Calculated properties

With LDA, we obtain for KCuTiN2 [P-4m2] (+1% biaxial strain in the (001) plane) (remark: doubtful) a mean in-plane stress σ_∥ (positive = tensile) of 2.608 GPa.
Calculations on AlIn2GaAs4 (aluminum indium gallium arsenide) [#111] (+1.6% uniaxial strain along [001]) with r²SCAN yield a harmonic mean of the directional hole effective masses of 0.113 m₀, an energy relative to the unstrained structure of 1.378 meV atom⁻¹ and a σ (uniaxial, tension positive) of 1.104 GPa.
With PBEsol, we obtain for ordered Sc0.5Ga0.5N [#156] a wavenumber of the lowest-lying optical phonon at the Brillouin zone centre (negative if imaginary) of 144.7 1/cm and a one-third of the trace of the high-frequency dielectric tensor of 6.609.
Calculations on TaNbO5 [Pmn21] with HSE06@PBE yield a calculated energy band gap of 3.99 eV.
With PBEsol, we obtain for V2NiSi6 (vanadium nickel silicide) [#71] a mean atomic volume of 14.0 Å³/atom.
Calculations on YPaO4 (yttrium protactinium oxide) [#141] with r²SCAN yield a mean atomic volume of 12.9 Å³/atom.
Calculations on a 2D sheet of MoTe2 (molybdenum telluride) with HSE06@PBE yield an electron affinity χ of 3.44 eV.
With PBE, we obtain for CrFe3O6 (chromium iron oxide) [#146] (on the lattice of TiFe3O6) a total magnetic moment per atom of 0.76 μ_B/atom.
With r²SCAN, we obtain for HfMoN2 (hafnium molybdenum nitride) [#187] (-1% biaxial strain in the (0001) plane) a density of electronic states g(E) within roughly 0.2 eV on either side of the Fermi level of 0.491 states/eV per atom, an energy relative to the unstrained structure of 3.204 meV atom⁻¹ and a mean in-plane stress σ_∥ (positive = tensile) of -4.780 GPa.
Calculations on GaAlN2 [Cm] with PBEsol yield an E_form of -1.07 eV/atom.
Calculations on GeSi3 [C2/m] with HSE06@PBE yield a calculated energy band gap of 1.06 eV.
Calculations on HfTa2NbC4 (hafnium tantalum niobium carbide) [#160] with MACE-MPA-0 (machine-learned potential) yield an E_form of -0.74 eV/atom.
Calculations on MoP (molybdenum phosphide) [#194] (-1.5% uniaxial strain along [1-100]) with PBEsol yield an a of 3.171 Å, a lattice parameter c of 12.79 Å, a ρ of 7.502 g/cc, a ⟨d_NN⟩ of 2.428 Å, a shortest P–neighbor distance in the first coordination shell of 2.424 Å and a largest P–ligand distance in the first coordination shell of 2.447 Å. Measurements on unstrained MoP (hexagonal, P-6m2) find a density of 7.34 g/cm³ (298 K).
Calculations on NbSbO5 [Cc] with r²SCAN yield a calculated direct gap E_g,dir of 2.547 eV.
With PBE, we obtain for the Mn-Zn-Cu-In compound Mn2ZnCuIn8 [#89] a ρ of 7.650 g/cc, a ⟨d_NN⟩ of 2.803 Å, an a of 6.741 Å, a lattice parameter c of 5.528 Å and an average Zn-site bond length (10 nearest neighbors) of 2.882 Å.
With PBEsol, we obtain for SrMgSe2 (strontium magnesium selenide) [#166] (-0.75% biaxial strain in the (0001) plane) (remark: without LO-TO splitting) a highest phonon wavenumber at q = 0 (without LO–TO splitting) of 256 1/cm.